Cr₂Pu₅S₁₂ (C2/m) by r2SCAN meta-GGA -> magnetisation 0.76 T
MnSn5Cl12 (C2/m) by r2SCAN+U+rVV10 -> magnetisation 0.11 T
PaCl₄ (I4₁/a) by r2SCAN+rVV10 -> magnetisation 0.091 T
CaPd3V4O12 (R-3) by r2SCAN+U -> magnetisation 0.23 T, spin polarisation at Fermi level 89 %
Rb₂GeVF₆ (Fm3̄m) by r2SCAN+U -> magnetisation 0.22 T
CoFe₃V₂(PO₄)₆ (P1) by r2SCAN+U -> magnetisation 0.027 T
CaNiF₄ (I4/mcm) by r2SCAN+U -> magnetisation 0.31 T
CaLaNiFeO₆ (Pc) by r2SCAN+U -> magnetisation 0.52 T, spin polarisation at Fermi level 100 %